Calculations on Al1 Ga3 N4 (I-42m, #121) with DFT (PBEsol) (remark: without LO-TO splitting) yield a highest zone-center phonon of 699 cm-1.